Q: What does DFT-r2SCAN give for Co2Pd3O9 (P-1)?
A: The volume is 10.0 A^3/atom.

Task: estimate the r²SCAN's bands fitted to HSE06's (with spin-orbit coupling) result for ZnSb2 (P41212) (temperature: 900, bands: hse06, carriers: electrons, doping: 19).
Answer: Eg of the adopted band structure in HSE06 with spin-orbit interaction 1.29 eV